First-principles data

r²SCAN molecular dynamics run on Cl-substituted a-HfO₂ that started with 6.7 OH per nm², with 1.7 Cl per nm² replacing OH, recoil ejection of Cl from the surface, 1.19 nm² slab at 0 K, Cl launched at 6.859 eV along the outward normal from 2.32 Å below the top atom, 2 bonds to substrate Hf, single run (remark: a learned potential made the glass) finished: maximum restoring force F_max on Cl = 1.56 eV/Å, displacement of Cl along the outward surface normal at the maximum restoring force = 0.96 Å, θ_exit (from the surface normal, as the Cl comes clear) = 9 deg, in-plane kinetic energy of Cl on leaving the surface = 0.07 eV, instantaneous kinetic energy of the substrate atoms as the Cl breaks clear = 0.26 eV, maximum substrate atom displacement at the moment of Cl escape = 1.20 Å